MgTi2O4 (Fd-3m) (-2.4% biaxial strain in the (001) plane) was studied in DFT (r2SCAN), where its density of states N(E) averaged over approximately EF ± 0.4 eV equals 0.562 states/eV per atom, its strain energy per atom equals 9.358 meV/atom and its average in-plane normal stress (+ tensile, − compressive) equals -5.672 GPa.

Sn6As3I2Cl (C2/m) was studied in DFT (PBE), where its density of states N(E) averaged over approximately EF ± 0.4 eV equals 0.145 states/eV per atom.

GeGa4Te7 (P-3m1) was studied in LDA (VWN), where its density of states N(E) averaged over approximately EF ± 0.4 eV equals 0.453 states/eV per atom.

Within DFT (PBE), ReTeMo2O12 (I4mm) (remark: doubtful) is found to have a density of states N(E) averaged over approximately EF ± 0.4 eV of 0.232 states/eV per atom.

Within SCAN, pyrite-type palladium diselenide is found to have a density of states N(E) averaged over approximately EF ± 0.4 eV of 0.533 states/eV per atom.

Zn2CoO3 (Cmc21) (spin polarization neglected) was studied in revTPSS, where its density of states N(E) averaged over approximately EF ± 0.4 eV equals 0.428 states/eV per atom.

Within DFT (PBEsol), WPO5 (Pnma) ((001) biaxial strain, ε = -0.5%) (remark: doubtful) is found to have a density of states N(E) averaged over approximately EF ± 0.4 eV of 0.366 states/eV per atom.

Within r2SCAN+rVV10, ZrTaNb4N6 (C2/m) (at 7.5 GPa) is found to have a density of states N(E) averaged over approximately EF ± 0.4 eV of 0.286 states/eV per atom.

Ta3ZrC4 (C2/m) ((001)-plane biaxial strain: +1%, cell clamped out of plane) was studied in DFT (r2SCAN), where its density of states N(E) averaged over approximately EF ± 0.4 eV equals 0.282 states/eV per atom, its strain energy per atom equals 5.372 meV/atom and its average in-plane normal stress (+ tensile, − compressive) equals 7.378 GPa.

Within DFT (LDA), Pb3C2Ge (P3m1) is found to have a density of states N(E) averaged over approximately EF ± 0.4 eV of 0.257 states/eV per atom.

CoRhAs (Pnma) was studied in DFT (r2SCAN), where its density of states N(E) averaged over approximately EF ± 0.4 eV equals 0.618 states/eV per atom, its spin polarization near EF equals -48.31 % and its highest spin moment of any atom equals 0.857 μ_B.

Within DFT (r2SCAN), Cu4Ga2O7 (P63/mmc) is found to have a density of states N(E) averaged over approximately EF ± 0.4 eV of 0.505 states/eV per atom, a spin polarization near EF of -77.20 % and a highest spin moment of any atom of 0.633 μ_B.

Within optB88-vdW, Nb2TaCr3C6 (P-6) is found to have a density of states N(E) averaged over approximately EF ± 0.4 eV of 0.443 states/eV per atom.

Within DFT (r2SCAN), Au4Ag2Pd3Sb3 (P3m1) is found to have a density of states N(E) averaged over approximately EF ± 0.4 eV of 0.475 states/eV per atom.

Within DFT (r2SCAN), GaIn6P5As2 (I4mm) ((001) biaxial strain, ε = +2.4%) (remark: doubtful: the average over energy may be far from the value at the Fermi level itself, and can even change the other way) is found to have a density of states N(E) averaged over approximately EF ± 0.4 eV of 0.438 states/eV per atom.

SbB5N6 (R32) (on the lattice of AlB5N6) was studied in DFT (LDA) (remark: doubtful), where its density of states N(E) averaged over approximately EF ± 0.4 eV equals 0.382 states/eV per atom.